{"compound": "orthorhombic germanium monoselenide", "system": "palladium substituting for germanium", "method": "DD-RSH-CAM", "nearest-neighbor Pd-Se distance (charge state 0) [Å]": 2.47, "Δr(Pd) from the lattice site, q = 0 [Å]": 1.43, "nearest-neighbor Pd-Ge distance (charge state -1) [Å]": 2.52, "Δr(Pd) from the lattice site, q = -1 [Å]": 1.42, "nearest-neighbor Pd-Ge distance (charge state -2) [Å]": 2.52, "Δr(Pd) from the lattice site, q = -2 [Å]": 1.19}